{"formula": "ZnNi2F6", "sg": "P42/mnm", "case": "at 300 K", "xc": "r²SCAN+U", "frequency ω at which the normalized cumulative κL of 100 nm grains reaches 50% [cm-1]": 100, "frequency ω at which the normalized cumulative κL of 100 nm grains reaches 90% [cm-1]": 212}
{"formula": "orthorhombic KCdF3", "sg": "Pnma", "xc": "r²SCAN", "Cd–F nearest-neighbor distance [Å]": 2.22, "K–F nearest-neighbor distance [Å]": 2.65}
{"formula": "Bi4SiSe7", "sg": "P-3m1", "xc": "r²SCAN+SOC", "remark": "The undoped crystal's own electrons and holes change the coefficient by 10 μV/K or more up to 10¹⁹ per cm³ at 300 K, up to 10²⁰ at 600 K and up to 10²¹ at 900 K, and the second set's often at heavier doping and lower temperature too. Those values, of which some even have their sign reversed, hang on the gap, and on giving electrons and holes the same relaxation time. r2SCAN usually makes a gap too narrow. HSE06 gives these bands a gap of 0.22 eV", "intrinsic σ/τ at 300 K [×10¹⁸ per Ω m s]": 0.20, "intrinsic σ/τ at 600 K [×10¹⁸ per Ω m s]": 1.5, "intrinsic σ/τ at 900 K [×10¹⁸ per Ω m s]": 3.4}
{"formula": "BaCaSi", "sg": "P4/nmm", "case": "mobile electrons", "xc": "r²SCAN+SOC", "remark": "The undoped crystal's own electrons and holes change the coefficient by 10 μV/K or more up to 10¹⁸ per cm³ at 300 K, up to 10¹⁹ at 600 K and up to 10¹⁹ at 900 K, and the second set's often at heavier doping and lower temperature too. Those values hang on the gap, and on giving electrons and holes the same relaxation time. r2SCAN usually makes a gap too narrow. HSE06 gives these bands a gap of 0.44 eV", "thermoelectric power at 600 K and a carrier density of 1e+18 cm⁻³ [μV/K]": -155, "thermoelectric power at 600 K and a carrier density of 1e+19 cm⁻³ [μV/K]": -187, "thermoelectric power at 600 K and a carrier density of 1e+20 cm⁻³ [μV/K]": -94}